First-principles data

compound & symmetry & case & functional & result \\
\hline
Au8 In1 & C2/m, monoclinic & - & DFT (PBEsol) & calculated band gap E$_g$ 0.00 eV \\
Ge3 O4 & Pbam, orthorhombic & (010) surface, 16.7 Å film & r2SCAN+rVV10 & E$_{vac}$ − E$_{VBM}$ 5.88 eV \\
Si2 Ta1 & P3$_2$12, trigonal & Sb$_{\mathrm{Ta}}$ center, 1 in 9 & HSE06 hybrid DFT & density of states N(E) averaged over approximately E$_F$ ± 0.4 eV 0.246 states/eV per atom \\
As1 Ga2 Sb1 & I-42d, tetragonal & Se$_{\mathrm{As}}$ center, 1 in 8 & SCAN & calculated electronic gap between occupied and empty levels 0.000 eV \\